Calculated properties

We ran r2SCANh on Zn₁₂Ge₅SiO₂₄ (P1) and found that its calculated band gap is 3.83 eV.
When MnFe3In2 (Cmmm) is calculated with r²SCAN, the K0 is 105 GPa.